a BiCd/Al2O3 stack was studied in r2SCAN with HSE06 band edges (remark: a learned potential made the glass; doubtful), where its EF − Ev at the interface equals 4.28 eV.
Within r2SCAN with HSE06 band edges, a Mo3Ni/Al2O3 stack (remark: a learned potential made the glass; doubtful) is found to have an EF − Ev at the interface of 4.18 eV.